Simulation summary

Q: What does harmonic transition-state theory on optB88-vdW//rev-vdW-DF2 give for the reaction TaCl5* + AlCl3* → AlCl4* + TaCl4* on the Al-terminated Al3Ta(110) surface (remark: the same calculation in rev-vdW-DF2 missed its lab check on barriers; the program warned about an electronic state; close to its periodic image, so may depend on the cell's size; the barrier may be too low, as DFT didn't follow the whole path)?
A: The common logarithm of the rate constant of the back reaction in s⁻¹ per site, at 300 °C and unit coverages is 0.1.

Task: estimate the harmonic transition-state theory on RPBE//rev-vdW-DF2 result for the reaction SiCl4* → SiCl3* + Cl* on Mo(321) (remark: further bonds break past the saddle).
Answer: common logarithm of the rate constant of the back reaction in s⁻¹ per site, at 300 °C and unit coverages -4.9 and log10 of the reactive sticking coefficient at 300 °C -5.8

Q: What does harmonic transition-state theory on RPBE//rev-vdW-DF2 give for dissociation of adsorbed SiCl2OC(CH3)(CHC(CH3)(O)) into adsorbed acetylacetonate (acac) and adsorbed SiCl2 on the Ni/Si-terminated (111) surface of NiSi (acac: acetylacetonate)?
A: The common logarithm of the rate constant of the back reaction in s⁻¹ per site, at 300 °C and unit coverages is 3.2.

Q: What does harmonic transition-state theory on rev-vdW-DF2 give for NH3* + O* → NH2* + OH* on Ru(0001) (7.9 O/nm² precoverage) (1.02 nm² of surface per periodic cell) (remark: this method missed its lab check on clean surfaces' barriers; no saddle was found on the path)?
A: The common logarithm of the rate constant of the back reaction in s⁻¹ per site, at 300 °C and unit coverages is 10.5.

Task: estimate the harmonic transition-state theory on r2SCAN+rVV10//rev-vdW-DF2 result for the formation of Mo(HBr)NBr2* from Mo(NH)Br3* on the Mo/N-terminated (001) surface of β-Mo2N (remark: the same calculation in rev-vdW-DF2 missed its lab check on barriers; a bond is so stretched that an adsorbate may be little more than its pieces; the program warned about an electronic state).
Answer: log₁₀ of the backward rate constant kb (s⁻¹) at 300 °C 7.3

Task: estimate the harmonic transition-state theory on optB88-vdW//rev-vdW-DF2 result for the reaction SiO* → O* + Si* on Si-terminated PtSi(011) (axes b < a < c) (remark: the same calculation in rev-vdW-DF2 missed its lab check on barriers; the surface itself rearranges).
Answer: common logarithm of the rate constant of the back reaction in s⁻¹ per site, at 300 °C and unit coverages 11.3

Q: What does harmonic transition-state theory on r2SCAN+rVV10//rev-vdW-DF2 give for the TiF4* + H* reaction yielding TiF3* + HF* on the Si-terminated (021) face of TiSi2 in the C49 structure (axis convention a < c < b) (remark: the same calculation in rev-vdW-DF2 missed its lab check on barriers; the surface itself rearranges; only an estimate, as no saddle converged)?
A: The common logarithm of the rate constant of the back reaction in s⁻¹ per site, at 300 °C and unit coverages is 2.8.

Q: What does harmonic transition-state theory on RPBE//rev-vdW-DF2 give for the loss of SiI3 from cyclo[CH(SiI3)CHCHCHCH](a) to give Cp(a) + SiI3(a) on tetragonal-phase MoSi2 (Si-terminated (112) surface) (remark: the surface itself rearranges)?
A: The common logarithm of the rate constant of the back reaction in s⁻¹ per site, at 300 °C and unit coverages is 1.7.

Task: estimate the harmonic transition-state theory on r2SCAN+rVV10//rev-vdW-DF2 result for HCN* → CH* + N* on the Si-terminated TaSi2(10-12) surface (remark: the same calculation in rev-vdW-DF2 missed its lab check on barriers; the surface itself rearranges).
Answer: common logarithm of the rate constant of the back reaction in s⁻¹ per site, at 300 °C and unit coverages -4.1

Task: estimate the harmonic transition-state theory on optB88-vdW//rev-vdW-DF2 result for the reaction Ta(NH3)Cl4* → Ta(NH2)Cl4* + H* on N-terminated ε-TaN(10-11) (remark: the same calculation in rev-vdW-DF2 missed its lab check on barriers; a bond is so stretched that an adsorbate may be little more than its pieces).
Answer: common logarithm of the rate constant of the back reaction in s⁻¹ per site, at 300 °C and unit coverages -4.2

Task: estimate the harmonic transition-state theory on optB88-vdW//rev-vdW-DF2 result for the reaction NO* → N* + O* on Sc/Si-terminated ScSi(010) (axes c < a < b) (remark: the same calculation in rev-vdW-DF2 missed its lab check on barriers; the program warned about an electronic state).
Answer: common logarithm of the rate constant of the back reaction in s⁻¹ per site, at 300 °C and unit coverages -7.7

Task: estimate the harmonic transition-state theory on rev-vdW-DF2 result for the reaction Rh(EtCp)(CO)2* + O* → Rh(cyclo[C(CHCH3)CHCHCHCH])(CO)2* + OH* on Rh(111) (remark: this method missed its lab check on barriers; a ligand is bound by another atom than usual; the barrier may be too low, as DFT didn't follow the whole path).
Answer: common logarithm of the rate constant of the back reaction in s⁻¹ per site, at 300 °C and unit coverages 1.7